Calculated properties

| formula | system | method | remark | solution energy at the lowest site (from the free gas, negative if bound, median over 5 cells) [eV] | solution energy at the lowest site with zero-point energy (from the free gas, negative if bound, median over 5 cells) [eV] |
|---|---|---|---|---|---|
| organosilica glass (SiCOH) with Si:CH3 = 3:2 (model composition Si$_{27}$C$_{18}$O$_{45}$H$_{54}$) | one NO molecule | r2SCAN+rVV10 | not checked against measurements; the glass is a bond-switching model; the search can miss sites where the gas takes an electron or reacts; in some cells a structure isn't fully relaxed | -0.31 | -0.28 |